According to r2SCAN meta-GGA, Ge5SiC2 [Pm] has an avg. NN distance (Ge) of 2.143 Å.

According to r2SCAN meta-GGA, SnGe3C [Cm, no. 8] has an avg. NN distance (Ge) of 2.227 Å.